Computed values

When SrCuN (space group No. 62) is calculated with r2SCAN+rVV10, the bulk modulus is 77 GPa. When CsTbTe$_{4}$ (space group No. 125) is calculated with HSE06, the lattice thermal conductivity along the most conductive direction at room temperature from the Boltzmann transport equation with HSE06 is 1.22 W/m·K. When Ni2GaS3 (space group Cc) (wavelength: 633, thickness: 10) is calculated with PBEsol, from the optical spectrum, the Drude plasma frequency is 3.02 eV. When the (100) surface of Pd$_{8}$Ge (space group No. 139) is calculated with r2SCAN+rVV10, the work function Φ is 4.9 eV. We ran derived from AMSET without the carriers' screening of phonons (r2SCAN's bands fitted to HSE06's, with spin-orbit coupling), and from the phonons' Boltzmann equation (r2SCAN) on CdGeAsP (space group No. 24) and found that its maximum n-type thermoelectric figure of merit at room temperature using the computed κ$_{L}$ is 0.031. We ran r2SCAN on ScTa$_{5}$C$_{5}$ (space group No. 12) and found that its magnetic moment per atom is 0.0 μB/atom. When HfTe$_{3}$ (space group No. 11) is calculated with Ziman's formula (on r2SCAN's electron-phonon coupling, with PBEsol's spin-orbit correction), the phonon-limited TCR at room temperature (r2SCAN, including any SOC correction) is 0.346 % per K. When SnS (space group Pnma) is calculated with strained cells' levels (r2SCAN, without spin-orbit coupling), the electron DP constant is 6.2 eV.